DFT results

r2SCAN gives HfNb5C4 (C2/m) a modulus of rigidity of 116 GPa and an elastic modulus (E) of 298 GPa. r2SCAN+rVV10 predicts that monoclinic IrZn2Sb (P21) has a crystal density of 10.80 g/cm^3, an E_compound − E_competing phases of 91 meV atom⁻¹, a cohesive energy of the solid of 3.66 eV per atom and a density of states at the Fermi level of 0.30 per eV per atom.